First-principles data

1. RhSi (Pnma), added Sb atom, having taken the site of one Si, which it pushed off: DFT (r2SCAN) Sb Bader charge 0.59 e, atomic magnetic moment of antimony 0 Bohr magnetons, relaxation volume ΔV_rel 25.3 Å3, d_min(Sb-Rh) 2.57 Å, d_min(Sb-Si) 2.78 Å
2. NiSi (Pnma, orthorhombic), Sb dopant on a Si site: DFT (r2SCAN) Sb Bader charge 0.38 e, atomic magnetic moment of antimony 0 Bohr magnetons, relaxation volume ΔV_rel 10.7 Å3, d_min(Sb-Ni) 2.41 Å, d_min(Sb-Si) 2.79 Å